Calculated properties

| Compound | Case | Theory | Remark | Result |
|---|---|---|---|---|
| free-standing (010) slab of polar orthorhombic (Pca21) ZrO2 with 6 cation layers | polar axis ∥ c, uncapped, with in-plane lattice relaxation, areas quoted as cut | r²SCAN+rVV10 | not checked against measurements | ⟨d_bond⟩ in cation layer 1 from the surface (both faces averaged) 2.087 Å; ⟨d_bond⟩ in cation layer 2 from the surface (both faces averaged) 2.148 Å; ⟨d_bond⟩ in cation layer 3 from the surface (both faces averaged) 2.155 Å |
| slab model of the tetragonal HfO2 (110) surface (P42/nmc, free-standing, 6 cation layers) | indices for (a, b, c) = (3.6, 3.6, 5.2) Å, 1 NH3(ads) per 26 Å² on each side | r²SCAN+rVV10 | not checked against measurements; the film left that phase as it relaxed, and what it became depends on the search | ⟨d_bond⟩ in cation layer 1 from the surface (both faces averaged) 2.115 Å; ⟨d_bond⟩ in cation layer 2 from the surface (both faces averaged) 2.115 Å; ⟨d_bond⟩ in cation layer 3 from the surface (both faces averaged) 2.119 Å |
| free-standing GeO2 in the rutile structure (P42/mnm, (110) slab, thickness = 4 cation layers) | double-sided adsorption, 1 H2O per side per (2×1) cell of 36 Å² | r²SCAN+rVV10 | not checked against measurements | ⟨d_bond⟩ in cation layer 1 from the surface (both faces averaged) 1.883 Å; ⟨d_bond⟩ in cation layer 2 from the surface (both faces averaged) 1.888 Å |
| a free-standing (110) film of 6 cation layers cut from anatase (I41/amd) TiO2 | bare | r²SCAN+rVV10 | not checked against measurements | ⟨d_bond⟩ in cation layer 1 from the surface (both faces averaged) 1.810 Å; ⟨d_bond⟩ in cation layer 2 from the surface (both faces averaged) 1.952 Å; ⟨d_bond⟩ in cation layer 3 from the surface (both faces averaged) 1.933 Å |